## ScTaN2O (space group P4mm), at 10 GPa
HSE12s+SOC results
calculated lowest direct bandgap: 2.299 eV
direction-averaged hole mass m_h (harmonic mean): 0.505 m0
c11: 328.6 GPa
c12: 116.2 GPa
c13: 135.0 GPa
c33: 132.6 GPa

## monoclinic Al₂Ti₂O₇ (space group C2/m, no. 12)
QSGW results
calculated lowest direct bandgap: 6.641 eV

## tetragonal BaCu₂O₂ (space group I4₁/amd, no. 141)
GGA-PBEsol results
calculated lowest direct bandgap: 1.293 eV

## Ba2TiSnO6 (space group Fm-3m), -2.25% biaxial strain in the (001) plane
B3LYP results
calculated lowest direct bandgap: 5.172 eV

## monoclinic ordered Mo₀.₇₅W₀.₂₅S₃ (space group Cm, no. 8)
LC-ωPBE results
calculated lowest direct bandgap: 6.013 eV
50th-percentile optical transition energy: 9.327 eV

## tetragonal SrCu₂GeSe₄ (space group I-42m, no. 121), on the lattice of SrCu2GeS4
r²SCAN results
calculated lowest direct bandgap: 0.497 eV

## rhombohedral Lu₆TeO₁₂ (space group R-3, no. 148)
HSE12 results
calculated lowest direct bandgap: 5.251 eV

## rhombohedral Y₃ScO₆ (space group R-3, no. 148), at 8 GPa
DD-RSH-CAM results
calculated lowest direct bandgap: 7.734 eV

## rhombohedral Cd₆HgTe₇ (space group R3m, no. 160)
vdW-DF2 results
remark: doubtful: the gap is so narrow that the bands may be crossed or inverted
calculated lowest direct bandgap: 0.064 eV

## orthorhombic MgHgSeTe (space group Pmm2, no. 25)
HSE06@PBE results
calculated lowest direct bandgap: 1.209 eV

## rhombohedral BaLi₄Sb₂ (space group R-3m, no. 166)
LDA results
calculated lowest direct bandgap: 1.049 eV

## tetragonal MgAg₂GeTe₄ (space group I-42m, no. 121)
r²SCAN results
calculated lowest direct bandgap: 0.309 eV